Calculated properties

Task: estimate the LDA result for the (110) surface of Fe2CoNi (space group P4/mmm) (6.1 Å film).
Answer: DOS within ~0.2 eV of E_F 1.052 states/eV per atom, spin polarisation near the Fermi level -68.63 % and max. atomic spin moment m_s 2.783 μ_B

Q: What does GGA-PBEsol give for the (110) surface of rock-salt ZrN (space group Fm-3m) (6.5 Å film)?
A: The DOS within ~0.2 eV of E_F is 0.488 states/eV per atom.

Task: estimate the GGA-PBE result for the (11-20) surface of TiNbCN (space group R3m) (6.2 Å film) (remark: doubtful).
Answer: DOS within ~0.2 eV of E_F 0.475 states/eV per atom

Task: estimate the GGA-PBEsol result for the (100) Pt2GeSi surface (space group Pmn2_1) (7.3 Å slab).
Answer: DOS within ~0.2 eV of E_F 0.409 states/eV per atom

Task: estimate the WC result for rhombohedral Sb (space group R-3m) (remark: doubtful).
Answer: DOS within ~0.2 eV of E_F 0.085 states/eV per atom

Q: What does GGA-PBE give for the (001) B31 RhGe surface (6.5 Å slab) (remark: doubtful)?
A: The DOS within ~0.2 eV of E_F is 0.337 states/eV per atom.

Q: What does BLYP give for a slab cut parallel to the (100) plane of NiPt (t_film ≈ 9 Å, surface ∥ parent {111}_cubic)?
A: The DOS within ~0.2 eV of E_F is 1.633 states/eV per atom, the spin polarisation near the Fermi level is -66.62 % and the max. atomic spin moment m_s is 0.822 μ_B.

Q: What does revPBE give for the (100) YFe2Si2 surface (space group I4/mmm) (7.8 Å slab) (remark: doubtful)?
A: The DOS within ~0.2 eV of E_F is 1.225 states/eV per atom.

Q: What does optB88-vdW give for a 2D sheet of Mo2ReS5Se (space group Cm) (1L)?
A: The DOS within ~0.2 eV of E_F is 0.477 states/eV per atom.

Q: What does r²SCAN give for HfNiGeSi (space group P2_1/m)?
A: The DOS within ~0.2 eV of E_F is 0.406 states/eV per atom.

Q: What does GGA-PBE give for a (100) film of Zr3Si2 (about 11 Å thick, with Ga for the outermost Si)?
A: The DOS within ~0.2 eV of E_F is 1.059 states/eV per atom.

Q: What does optB88-vdW give for the (001) surface of CrB-type CaSi (space group Cmcm) (5.8 Å film)?
A: The DOS within ~0.2 eV of E_F is 1.104 states/eV per atom.

Q: What does GGA-PBEsol give for WMo2 (space group Fmmm)?
A: The DOS within ~0.2 eV of E_F is 0.571 states/eV per atom and the average v_F is 7.346 10⁵ m/s.

Task: estimate the WC result for TaW (space group Pm-3m).
Answer: DOS within ~0.2 eV of E_F 0.714 states/eV per atom and average v_F 6.909 10⁵ m/s

Task: estimate the GGA-PBEsol result for alpha-NiS (space group P6_3/mmc).
Answer: DOS within ~0.2 eV of E_F 0.612 states/eV per atom and average v_F 3.641 10⁵ m/s

Task: estimate the RPBE result for a slab cut parallel to the (010) plane of TiRe (~9 Å slab cut parallel to {110} of the cubic parent structure, with Al occupying the outermost Ti sites).
Answer: DOS within ~0.2 eV of E_F 0.787 states/eV per atom

Q: What does GGA-PBE give for the (001) surface of NaIn (space group Fd-3m) (9.3 Å film)?
A: The DOS within ~0.2 eV of E_F is 0.540 states/eV per atom.

Task: estimate the LDA result for the (100) Co3Al8 surface (space group C2/m) (8.1 Å slab).
Answer: DOS within ~0.2 eV of E_F 0.435 states/eV per atom

Task: estimate the LDA result for the (110) body-centered cubic Mo surface (8.9 Å slab).
Answer: DOS within ~0.2 eV of E_F 0.907 states/eV per atom

Q: What does LDA give for a slab cut parallel to the (10-10) plane of TaMo3N4 (roughly 7 Å in thickness, outermost N sites occupied by C)?
A: The DOS within ~0.2 eV of E_F is 0.520 states/eV per atom.

Task: estimate the GGA-PBE result for the (100) TiTaGe2Si2 surface (space group C2) (6.4 Å slab).
Answer: DOS within ~0.2 eV of E_F 0.538 states/eV per atom

Q: What does LDA give for the (0001) hexagonal close-packed Rh surface (10.8 Å slab)?
A: The DOS within ~0.2 eV of E_F is 1.578 states/eV per atom.

Q: What does optB88-vdW give for ZrSe3 (space group P21/m)?
A: The DOS within ~0.2 eV of E_F is 0.085 states/eV per atom.

Q: What does r²SCAN give for the (010) surface of HfTiCSi (space group Pmc21) (14.4 Å film)?
A: The DOS within ~0.2 eV of E_F is 0.397 states/eV per atom.

Task: estimate the GGA-PBEsol result for the (11-20) AuPdSn2 surface (space group P-3m1) (6.3 Å slab).
Answer: DOS within ~0.2 eV of E_F 0.460 states/eV per atom

Q: What does WC give for the (001) surface of PdSi (space group Pmmn) (5.0 Å film)?
A: The DOS within ~0.2 eV of E_F is 0.421 states/eV per atom.

Task: estimate the GGA-PBE result for the (111) AuCu3-type ScIn3 surface (10.3 Å slab) (remark: doubtful).
Answer: DOS within ~0.2 eV of E_F 0.548 states/eV per atom

Task: estimate the LDA (VWN) result for the (110) surface of B2 PdAl (space group Pm-3m) (10.9 Å film).
Answer: DOS within ~0.2 eV of E_F 0.363 states/eV per atom

Task: estimate the r²SCAN+rVV10 result for the (0001) Fe2O3 surface (space group R-3c) (4.4 Å slab).
Answer: DOS within ~0.2 eV of E_F 0.796 states/eV per atom, spin polarisation near the Fermi level -19.36 % and max. atomic spin moment m_s 3.522 μ_B

Task: estimate the GGA-PBE result for the (010) orthorhombic Mo2C surface (9.1 Å slab).
Answer: DOS within ~0.2 eV of E_F 0.718 states/eV per atom

Q: What does WC give for the (10-10) AuCuSn2 surface (space group P-3m1) (14.9 Å slab)?
A: The DOS within ~0.2 eV of E_F is 0.417 states/eV per atom.

Task: estimate the LDA result for a slab cut parallel to the (100) plane of TiGa3 (roughly 8 Å in thickness, outermost Ga sites occupied by Si).
Answer: DOS within ~0.2 eV of E_F 0.457 states/eV per atom